Computed values

* Rh substituting for Al at the asymmetric 52.2° grain boundary (3 -4 0)/(2 -11 10) (Σ75) in CsCl-type RhAl, lowest arrangement found, 1.5 antisite atoms per nm²: DFT (PBEsol) (remark: not checked against measurements) average segregation energy per antisite atom relative to a substitutional site in bulk RhAl (negative if bound) -1.55 eV